Calculated properties

Formula  Case  Theory  Remark  Result
reaction H2O* + F* → HF* + OH* on the Ir(100) surface  -  rev-vdW-DF2  -  dTS(O-H), breaking bond 1.11 Å; transition-state H–F distance for the bond being formed 1.27 Å; rigid-slab imaginary frequency at the first-order saddle point, given as a positive number 50 cm-1; net Bader charge of the adsorbate at the transition state -0.51 e; zero-point energy correction to the forward activation energy -0.05 eV
the reaction HCOOH* → HCOO* + H* on Rh(111) precovered with 9.9 F per nm²  1.01 nm² cell  rev-vdW-DF2  the barrier may be too high, as the path starts above the reactants' lowest state  dTS(O-H), breaking bond 1.41 Å; rigid-slab imaginary frequency at the first-order saddle point, given as a positive number 747 cm-1; net Bader charge of the adsorbate at the transition state -0.09 e; zero-point energy correction to the forward activation energy -0.19 eV